Formula & Space group & System & Functional & Remark & Result \\
\hline
Mg2Cu4SiGeS6Se2 & Cm & at 20 GPa & OFR2 & - & hole mass (harmonic mean over directions) 0.579 m_e \\
Mg$_3$S$_2$Se & #160 & - & r2SCAN+SOC & - & hole mass (harmonic mean over directions) 0.729 m_e \\
SrIn2CdCl6 & R3 & - & HLE16 & doubtful & hole mass (harmonic mean over directions) 6.447 m_e \\
Mg$_2$AlBiO$_6$ & #146 & (0001) biaxial strain, ε = -0.8% & DFT-PBEsol & doubtful & hole mass (harmonic mean over directions) 2.201 m_e \\
Nb2MoO8 & Cmm2 & +3% biaxial strain in the (001) plane & DFT-PBEsol & - & hole mass (harmonic mean over directions) 2.504 m_e; mean in-plane stress, positive in tension 13.30 GPa \\
MgPb3Sn2Te6 & P3m1 & - & DFT-PBEsol & - & hole mass (harmonic mean over directions) 0.089 m_e; shear modulus (Hill average) 26.02 GPa; Young's modulus (Hill average) 65.80 GPa; elastic constant C11 78.56 GPa; elastic constant C12 25.08 GPa \\
GeSSe & Ima2 & on the lattice of SiSSe & PBEsol+D3 & doubtful & hole mass (harmonic mean over directions) 1.400 m_e \\
CaSnTeO$_6$ & #149 & +2% [1$\bar{1}$00] uniaxial strain & DFT-PBEsol & - & hole mass (harmonic mean over directions) 3.392 m_e; energy relative to the unstrained cell 2.703 meV/atom; uniaxial stress, positive in tension 3.363 GPa \\